Calculated properties

Within SevenNet-l3i5 (machine-learned potential), FeIr<sub>4</sub> (#166) is found to have a softest optical mode frequency at q = 0 (negative if unstable) of 43.11 cm-1. Within HSE06+D3, Zr<sub>3</sub>S<sub>2</sub>Se<sub>4</sub> (#146) (at p = 1.5 GPa) (remark: without LO-TO splitting) is found to have a highest optical phonon frequency at Γ of 319 cm-1. Mg3CdS4 (P-43m) (-2.25% uniaxial strain along [001]) was studied in PET-OMAD-S (machine-learned potential), where its average volume per atom equals 23.0 Å³/atom. RbLi2Bi (Pmmn) (on the lattice of CsLi2Bi) was studied in WC (remark: doubtful: differences from other cells or methods may come from unequal k-meshes, smearings or other settings), where its highest phonon frequency at q = 0 for the cell used in the calculation equals 380.2 cm-1. BaAg<sub>2</sub>SnS<sub>2</sub>Se<sub>2</sub> (#5) (-2% isotropic strain within the (001) plane) was studied in DFT-PBEsol, where its calculated E<sub>g</sub> equals 0.00 eV. Within vdW-DF3-opt2, Sr2Ca2SiGeO8 (C2) (remark: doubtful) is found to have a hole effective mass (harmonic mean over directions) of 1.908 m₀. Within LAK, FePdPt2 (P4/mmm) is found to have a density of electronic states g(E) within roughly 0.2 eV on either side of the Fermi level of 0.556 states/eV per atom and a highest spin magnetic moment among all atomic sites of 3.571 μB. Sn<sub>3</sub>PtS<sub>6</sub>Se<sub>2</sub> (#156) (-1.2% axial strain in the [11-20] direction) was studied in rVV10, where its E<sub>strain</sub> equals 1.133 meV per atom and its uniaxial stress (tension positive) equals -1.304 GPa. Within HSE06+D3(BJ), ZnPI (#63) (remark: doubtful) is found to have a calculated E<sub>g</sub> of 0.21 eV. B4N2PAs (R3m) (+1.6% uniaxial strain along [11-20]) was studied in DFT-HSE06, where its calculated E<sub>g</sub> equals 0.60 eV. Within B3LYP, CdHg<sub>2</sub>Se<sub>3</sub> (#156) is found to have a calculated E<sub>g</sub> of 0.42 eV. Within DFT-HSE06, Cs2La2ZnCdSe6 (Amm2) is found to have a calculated E<sub>g</sub> of 3.06 eV.